gaseous (COF)2⁻, doublet, anion of: oxalyl fluoride / ωB97X-D3(BJ) / Hirshfeld charge per F atom: -0.16 e / Hirshfeld charge per C atom: 0.04 e / Hirshfeld charge per O atom: -0.38 e / Hirshfeld spin on each F: 0.03 / Hirshfeld spin on each C: 0.23 / Hirshfeld spin on each O: 0.24
gaseous C6F12O, name: perfluoro(2-methyl-3-pentanone) / ωB97X-D3(BJ) / Hirshfeld charge per F atom: -0.07 e / Hirshfeld q_min(C): 0.04 e / maximum Hirshfeld atomic charge q_max(C): 0.23 e / O Hirshfeld charge: -0.17 e